Computed values

Crystal; Space group; Case; Theory; Result
Ti2NbN3; I4/mmm; (001) surface, 19.4 Å film; DFT (PBE); D(E) averaged from about 0.2 eV below to about 0.2 eV above EF 0.448 states/eV per atom
BaHfCCl; R3m; -; rSCAN; D(E) averaged from about 0.4 eV below to about 0.4 eV above EF 0.327 states/eV per atom